r2SCAN meta-GGA predicts that TaTiC₂ [P4/mmm, No. 123] has a Debye temperature from elastic constants of 714.2 K. DFT (PBEsol) gives Ca₃MnO₄ [P4/mmm, No. 123] (remark: not the ground state) a Debye temperature from elastic constants of 627.2 K. r2SCAN meta-GGA gives YSc₂InN₄ [P2/m, No. 10] a Debye temperature from elastic constants of 668.9 K. SevenNet-l3i5 (machine-learned potential) gives Sr2PbTiO6 [P4mm] a Debye temperature from elastic constants of 302.2 K.